First-principles data

GeSi3O8 (Immm) | r²SCAN (remark: without LO-TO splitting) | highest-frequency Γ mode without LO–TO splitting 938 1/cm